## clean (010) face of orthorhombic NiSi (Pnma, shortest axis b), surface Ni atom (bonded to 5 Si, and to 2 Si of the adsorbate; 0.3 Å above the adsorbate-free surface's top heavy atom) beside intact adsorbed Si2H6, at a coverage of 0.89/nm²
r2SCAN+rVV10 results
remark: the thin slab distorts; the surface is metastable, as it has a lower form; at best metastable, as a reacted form is lower
smallest bond length d(Ni–Si): 2.39 Å
maximum bond distance r_max(Ni–Si): 2.70 Å
distance from Ni to the nearest Si atom of the adsorbate: 2.30 Å
Ni-Si bond length to adsorbate (max): 2.33 Å